Task: estimate the r2SCAN+rVV10 result for α-Al2O3(0001) (initially bare) at a coverage of 2.9 HF/nm² (surface unit cell of 1.37 nm²).
Answer: change in vacuum level on surface modification, aligned to the potential in the slab interior 2.22 eV